ZrHg3 (space group Pm-3m), (111) surface
functional: PBE
surface energy: 0.74 J/m²